Simulation summary

Within rev-vdW-DF2, ZrHfNbN3 [P3m1] is found to have an atomic volume of 11.5 Å3/atom.

Within HSE06 hybrid DFT, monoclinic LaScO<sub>4</sub> [Cm] is found to have an atomic volume of 12.9 Å3/atom.

Fe4Co5 [I4/mmm] was studied in rVV10 (remark: doubtful: it includes the strain energy of another functional's geometry), where its formation enthalpy equals 0.05 eV atom⁻¹.

YRhNi [Imma] was studied in PET-OMat-S (machine-learned potential), where its frequency of the lowest Γ-point optical mode (negative values denote imaginary frequencies) equals 88.64 cm-1.

BiTeO [I4/mmm] (on the lattice of BiSeO) was studied in AM05, where its DOS near E<sub>F</sub> (about ±0.2 eV) equals 0.101 states/eV per atom.

monoclinic Cu<sub>3</sub>Sn<sub>4</sub> [C2/m] was studied in DFT-LDA, where its DOS near E<sub>F</sub> (about ±0.2 eV) equals 0.389 states/eV per atom.

hexagonal ZrPt<sub>3</sub>Si<sub>2</sub> [P6/mmm] was studied in PET-OMat-S (machine-learned potential) (remark: without LO-TO splitting), where its highest optical phonon frequency at Γ equals 404 cm-1.

monoclinic Ag<sub>4</sub>Sn [C2/m] was studied in SCAN, where its DOS near E<sub>F</sub> (about ±0.2 eV) equals 0.254 states/eV per atom.

Within HSE06+D3, trigonal InSiS<sub>3</sub> [P-31m] (+1% equibiaxial strain in (0001)) is found to have an atomic volume of 22.6 Å3/atom.

Within DFT (PBEsol), ZrTiPt2Si2 [P-4m2] is found to have an electron effective mass of 0.51 mₑ.

orthorhombic TiNb<sub>2</sub>Al<sub>9</sub> [Fmmm] was studied in PET-MAD-S 1.6 (machine-learned potential), where its atomic volume equals 15.7 Å3/atom.

trigonal Zr<sub>2</sub>SSe<sub>3</sub> [P-3m1] was studied in GFN1-xTB (tight binding) (remark: doubtful: it relaxed to a cell whose proportions differ from the given one's by over 8%; without LO-TO splitting), where its highest optical phonon frequency at Γ equals 273 cm-1.

rhombohedral LaBiAl<sub>2</sub>O<sub>6</sub> [R3] was studied in HSE06 hybrid DFT, where its unit-cell edge length a equals 5.360 angstrom, its length of lattice vector c equals 13.13 angstrom, its density ρ equals 7.592 g/cm³ and its average nearest-neighbor distance equals 1.992 angstrom.

Within r2SCAN meta-GGA, tetragonal HfRu<sub>2</sub>P<sub>2</sub> [I4/mmm] is found to have a ρ<sub>0λ</sub> along c of 9.982 10⁻¹⁶ Ω m².

Within SevenNet-l3i5 (machine-learned potential), cubic Cr<sub>2</sub>Rh [Fd-3m] is found to have a formation enthalpy of -0.17 eV atom⁻¹.

tetragonal Cd<sub>2</sub>SeTe [P4/mmm] was studied in DFT (PBEsol), where its formation enthalpy equals -0.34 eV atom⁻¹.

Hg3Zn2Se2Te3 [R3m] was studied in r2SCAN meta-GGA, where its frequency of the lowest Γ-point optical mode (negative values denote imaginary frequencies) equals 15.12 cm-1.

Within MVS, cubic Cs<sub>2</sub>NiF<sub>6</sub> [Fm-3m] is found to have a theoretical E<sub>g</sub> of 2.02 eV.

rhombohedral Ba<sub>2</sub>LaBiO<sub>6</sub> [R-3] was studied in TM (remark: doubtful), where its orientationally averaged effective hole mass (harmonic average) equals 1.543 mₑ.

Within HSE06 hybrid DFT, monoclinic Sc<sub>2</sub>AlN<sub>3</sub> [C2/c] is found to have a theoretical E<sub>g</sub> (direct) of 2.783 eV.

hexagonal Ag<sub>5</sub>In [P-62m] was studied in HSE06 hybrid DFT (remark: without LO-TO splitting), where its highest optical phonon frequency at Γ equals 153 cm-1.

Y2PtAl [Amm2] was studied in r2SCAN meta-GGA, where its theoretical E<sub>g</sub> equals 0.00 eV.

rhombohedral InGa<sub>4</sub>P<sub>2</sub>As<sub>3</sub> [R3m] (external pressure of 3 GPa) was studied in DFT (PBEsol) (remark: without LO-TO splitting), where its highest optical phonon frequency at Γ equals 384 cm-1.

Within AM05, tetragonal BaPt<sub>2</sub>As<sub>2</sub> [I4/mmm] is found to have an atomic volume of 21.2 Å3/atom.